Simulation summary

1. tetragonal Cu2MoSe4 (P-42m, tetragonal): r²SCAN+rVV10 cV(298 K) 0.303 J g⁻¹ K⁻¹